Calculations on the (112̄0) surface of Cd₂AsBr in P3m1 (slab thickness = 4.4 Å) with PBEsol yield an electron affinity (EA) of 3.69 eV. With HSE06@PBE, we obtain for P at the N position (P_N) (site 2 of 6) in GaAlN₂ in Cm (1 in every 12 substituted) a calculated max. energy gap near EF of 2.756 eV and a calculated HOMO-LUMO energy gap ΔEHL of 2.756 eV. Calculations on the (010) surface of Pt2Mo-type VNi₂ in Immm (slab thickness = 7.0 Å) with PBEsol yield a D(E) averaged from about 0.2 eV below to about 0.2 eV above EF of 1.258 states/eV per atom. With PET-MAD-S 1.6 (machine-learned potential), we obtain for a neutral C-on-Si antisite in 2H-SiC in P63mc (36-atom cell, C-rich) a formation energy E_f of 3.08 eV.